r²SCAN predicts that Ca$_{2}$WO$_{5}$ (C2) (at T = 300 K) has an intragranular κ$_{lat}$ along the a axis (grain size 100 nm) of 3.8 W/(m K), a κ$_{L}$ along b in a single 100 nm grain of 3.1 W/(m K) and a c-axis lattice thermal conductivity of a single 100 nm grain of 4.1 W/(m K).
r²SCAN+rVV10 predicts that La$_{3}$BiS$_{6}$ (R-3) (at T = 300 K) has an intragranular κ$_{lat}$ along the a axis (grain size 100 nm) of 1.7 W/(m K), a κ$_{L}$ along b in a single 100 nm grain of 1.7 W/(m K) and a c-axis lattice thermal conductivity of a single 100 nm grain of 1.5 W/(m K).
r²SCAN+rVV10 predicts that AsP$_{3}$ (Pm) (at T = 600 K) has an intragranular κ$_{lat}$ along the a axis (grain size 100 nm) of 3.1 W/(m K), a κ$_{L}$ along b in a single 100 nm grain of 7.2 W/(m K) and a c-axis lattice thermal conductivity of a single 100 nm grain of 2.0 W/(m K).
r²SCAN gives parsonsite (Pb$_{2}$UO$_{2}$(PO$_{4}$)$_{2}$) (at T = 300 K) an intragranular κ$_{lat}$ along the a axis (grain size 100 nm) of 1.1 W/(m K), a κ$_{L}$ along b in a single 100 nm grain of 0.82 W/(m K) and a c-axis lattice thermal conductivity of a single 100 nm grain of 0.75 W/(m K).
r²SCAN gives Cu$_{2}$WO$_{4}$ (P-1) (at T = 300 K) an intragranular κ$_{lat}$ along the a axis (grain size 100 nm) of 1.4 W/(m K), a κ$_{L}$ along b in a single 100 nm grain of 0.83 W/(m K) and a c-axis lattice thermal conductivity of a single 100 nm grain of 1.1 W/(m K).
r²SCAN predicts that Be$_{2}$SnGeAs$_{4}$ (I-4) (at T = 600 K) has an intragranular κ$_{lat}$ along the a axis (grain size 100 nm) of 6.4 W/(m K), a κ$_{L}$ along b in a single 100 nm grain of 6.4 W/(m K) and a c-axis lattice thermal conductivity of a single 100 nm grain of 5.2 W/(m K).
r²SCAN+rVV10 predicts that NiPS$_{3}$ (R-3) (at T = 300 K) has an intragranular κ$_{lat}$ along the a axis (grain size 100 nm) of 7.6 W/(m K), a κ$_{L}$ along b in a single 100 nm grain of 7.6 W/(m K) and a c-axis lattice thermal conductivity of a single 100 nm grain of 0.88 W/(m K).
r²SCAN+U predicts that Sr$_{3}$V(BO$_{3}$)$_{3}$ (R-3) (at T = 600 K) has an intragranular κ$_{lat}$ along the a axis (grain size 100 nm) of 1.2 W/(m K), a κ$_{L}$ along b in a single 100 nm grain of 1.2 W/(m K) and a c-axis lattice thermal conductivity of a single 100 nm grain of 1.8 W/(m K).